First-principles data

SiSbSe3 [No. 148], ultrathin sheet, 1-layer slab | HSE06+BSE | binding energy of the lowest zero-momentum exciton 0.482 eV | optical gap (lowest bright exciton) 1.789 eV